Calculated properties

* PuDyNa2O6 (No. 146): DFT-r2SCAN sizes of spin moments without 4f moments (with spin-orbit coupling, Pu) 1.09 μB
* NpPm3K3S8 (No. 166): r2SCAN+rVV10 sizes of spin moments without 4f moments (with spin-orbit coupling, Np) 2.81 μB
* Bi5MnPr3 (No. 193): r2SCAN+rVV10 sizes of spin moments without 4f moments (with spin-orbit coupling, Mn) 4.21 μB, net spin moment without 4f moments (with spin-orbit coupling) 4.09 μB per formula unit
* PuNdRb2O6 (No. 225): DFT-r2SCAN sizes of spin moments without 4f moments (with spin-orbit coupling, Pu) 1.12 μB
* PaEr2K2S6 (No. 12): r2SCAN+rVV10 sizes of spin moments without 4f moments (with spin-orbit coupling, Pa) 0.88 μB, net spin moment without 4f moments (with spin-orbit coupling) 0.95 μB per formula unit
* U2PmCs3S6 (No. 12): r2SCAN+rVV10 sizes of spin moments without 4f moments (with spin-orbit coupling, U) 2.37 μB, net spin moment without 4f moments (with spin-orbit coupling) 5.73 μB per formula unit
* IrNd3O7 (No. 6): DFT-r2SCAN sizes of spin moments without 4f moments (with spin-orbit coupling, Ir) 0.71 μB
* Ca2HoUO6 (R3): r2SCAN+U sizes of spin moments without 4f moments (with spin-orbit coupling, U) 0.89 μB, net spin moment without 4f moments (with spin-orbit coupling) 0.95 μB per formula unit
* PaNd2Rb2S6 (No. 12): r2SCAN+rVV10 sizes of spin moments without 4f moments (with spin-orbit coupling, Pa) 0.86 μB, net spin moment without 4f moments (with spin-orbit coupling) 0.95 μB per formula unit
* PuEr2Na3S6 (No. 12): DFT-r2SCAN sizes of spin moments without 4f moments (with spin-orbit coupling, Pu) 4.55 μB
* NpTb3Cs3S8 (No. 166): r2SCAN+rVV10 sizes of spin moments without 4f moments (with spin-orbit coupling, Np) 2.81 μB
* Sn3Pr5 (No. 140): DFT-r2SCAN sizes of spin moments without 4f moments (with spin-orbit coupling, Pr) 0.33 μB, net spin moment without 4f moments (with spin-orbit coupling) 3.47 μB per formula unit
* UDy2Cs3S6 (No. 12): r2SCAN+rVV10 sizes of spin moments without 4f moments (with spin-orbit coupling, U) 2.43 μB, net spin moment without 4f moments (with spin-orbit coupling) 2.90 μB per formula unit
* NpNd3Tl3S8 (No. 166): r2SCAN+rVV10 sizes of spin moments without 4f moments (with spin-orbit coupling, Np) 2.81 μB
* Ni2BiSmO6 (No. 146): r2SCAN+U sizes of spin moments without 4f moments (with spin-orbit coupling, Ni) 1.68 μB
* Nd6IrO12 (R-3): DFT-r2SCAN sizes of spin moments without 4f moments (with spin-orbit coupling, Ir) 1.16 μB
* NpDy3Rb3S8 (No. 166): r2SCAN+rVV10 sizes of spin moments without 4f moments (with spin-orbit coupling, Np) 2.81 μB
* NpAcErO6 (No. 163): DFT-r2SCAN sizes of spin moments without 4f moments (with spin-orbit coupling, Np) 0.97 μB, net spin moment without 4f moments (with spin-orbit coupling) 0.94 μB per formula unit
* PaDy3K3S8 (No. 166): r2SCAN+rVV10 sizes of spin moments without 4f moments (with spin-orbit coupling, Pa) 0.87 μB
* NpNdO4 (No. 166): DFT-r2SCAN sizes of spin moments without 4f moments (with spin-orbit coupling, Np) 1.74 μB, net spin moment without 4f moments (with spin-orbit coupling) 1.89 μB per formula unit
* NpDy3Rb4S8 (No. 166): r2SCAN+rVV10 sizes of spin moments without 4f moments (with spin-orbit coupling, Np) 3.49 μB, net spin moment without 4f moments (with spin-orbit coupling) 3.85 μB per formula unit
* NpSm3Pr2N6 (No. 12): DFT-r2SCAN sizes of spin moments without 4f moments (with spin-orbit coupling, Np) 2.53 μB
* NpNiErO6 (No. 163): r2SCAN+U sizes of spin moments without 4f moments (with spin-orbit coupling, Ni) 1.68 μB
* UDy3Rb3S8 (No. 166): r2SCAN+rVV10 sizes of spin moments without 4f moments (with spin-orbit coupling, U) 1.72 μB
* PaTb3K3S8 (No. 166): r2SCAN+rVV10 sizes of spin moments without 4f moments (with spin-orbit coupling, Pa) 0.87 μB, net spin moment without 4f moments (with spin-orbit coupling) 0.95 μB per formula unit
* Cs3Tm3PaS8 (R-3m): r2SCAN+rVV10 sizes of spin moments without 4f moments (with spin-orbit coupling, Pa) 0.88 μB
* Pm3Os2O10 (C2/m): DFT-r2SCAN sizes of spin moments without 4f moments (with spin-orbit coupling, Os) 0.50 μB
* Bi5MnNd3 (No. 193): r2SCAN+rVV10 sizes of spin moments without 4f moments (with spin-orbit coupling, Mn) 4.20 μB, net spin moment without 4f moments (with spin-orbit coupling) 4.07 μB per formula unit
* DyCrTeO6 (P-31c): r2SCAN+U sizes of spin moments without 4f moments (with spin-orbit coupling, Cr) 2.43 μB
* CoPrSb2 (No. 129): DFT-r2SCAN sizes of spin moments without 4f moments (with spin-orbit coupling, Co) 1.42 μB
* PaSm2Rb2Te6 (No. 12): r2SCAN+rVV10 sizes of spin moments without 4f moments (with spin-orbit coupling, Pa) 1.02 μB, net spin moment without 4f moments (with spin-orbit coupling) 0.95 μB per formula unit
* OsDyBa2O6 (No. 225): DFT-r2SCAN sizes of spin moments without 4f moments (with spin-orbit coupling, Os) 1.30 μB